Computed values

Task: estimate the MACE-MPA-0 (machine-learned potential) result for Co2RuCu (space group P-6m2, hexagonal).
Answer: G_Hill 87.68 GPa, Young's modulus (Voigt–Reuss–Hill average) 227.2 GPa, C11 329.7 GPa, C12 148.9 GPa, C13 97.72 GPa and C33 322.6 GPa

Q: What does SevenNet-l3i5+D3(BJ) (machine-learned potential) give for scandium aluminate (space group R3, rhombohedral) (ordered R3 structure with 71% unlike-atom pairs)?
A: The G_Hill is 95.35 GPa, the Young's modulus (Voigt–Reuss–Hill average) is 246.8 GPa, the highest phonon frequency at q = 0 for the cell used in the calculation is 735.3 1/cm and the ΔE relative to the R3c configuration is 41.50 meV per atom.
In the lab, ScAlO3 (perovskite, Pnma) shows a shear modulus of 140 GPa (isotropic aggregate).